We ran r2SCAN+rVV10 on hexagonal LiBaAs (10$\bar{1}$1) [P$\bar{6}$m2, No. 187] (remark: may be polar) and found that its surface energy is 0.70 J/m2.
We ran r2SCAN on cubic LiMgAuSn (311) [F$\bar{4}$3m, No. 216] (another cut) and found that its surface energy is 0.54 J/m2.
We ran r2SCAN+rVV10 on hexagonal CePH (10$\bar{1}$2) [P6$_{3}$/mmc, No. 194] and found that its surface energy is 1.41 J/m2.
When hexagonal RbZr$_{4}$N$_{5}$ (0001) [P6$_{3}$mc, No. 186] (another cut) is calculated with r2SCAN+rVV10, the surface energy is 1.32 J/m2.
We ran PBE on the (211) surface of YScNi2 [Fm-3m] (no spin) and found that its surface energy is 1.29 J/m2.
We ran r2SCAN+rVV10 on tetragonal AcAlN$_{2}$ (110) [P4/nmm, No. 129] and found that its surface energy is 1.40 J/m2.
When AlB2-type MgB$_{2}$ (0001) is calculated with r2SCAN, the surface energy is 2.11 J/m2.
We ran r2SCAN+rVV10 on orthorhombic Zr$_{12}$P$_{13}$Se$_{11}$ (011) [Pmm2, No. 25] and found that its surface energy is 0.94 J/m2.